First-principles data

Calculations on Mg2BiSe [R-3m, No. 166] with r2SCAN yield a calculated band gap with SOC of 0.00 eV.
With r2SCAN, we obtain for Sr2YPd4Sn3 [P-4m2, No. 115] a calculated band gap with SOC of 0.00 eV.
Calculations on In4SnTe5 [I4/mmm, No. 139] with HSE06 yield a calculated band gap with SOC of 0.00 eV.
Calculations on Ca2PtGa6 [P-3m1, No. 164] with r2SCAN yield a calculated band gap with SOC of 0.00 eV.